Computed values

With r²SCAN on HSE06 geometries, we obtain for a Tc-on-Al substitution (Tc_Al) in AlN (charge -1, spin 5/2, about C3v symmetry, nucleus: Al with 4 N at 1.84 to 1.91 Å, 3.12 Å from the atom with the most spin, mean of 6 alike) (remark: the isotropic part lacks core polarization) an a_iso(²⁷Al) of 3.63 MHz and a ²⁷Al anisotropic hyperfine constant b (A∥ = a + 2b) of 0.45 MHz.